Computed values

| Crystal | System | Theory | Remark | Transition-state energy relative to the adsorbed reactant [eV] | ETS relative to the gas-phase reactant [eV] |
|---|---|---|---|---|---|
| reaction Ru(PhEt)(chd)* → Ru(cyclo[CH2CHCHCHCHCH])(PhEt)* + H* on Ru(0001) | PhEt: ethylbenzene, chd: 1,3-cyclohexadiene | r2SCAN+rVV10//rev-vdW-DF2 | the same calculation in rev-vdW-DF2 missed its lab check | 1.34 | -1.05 |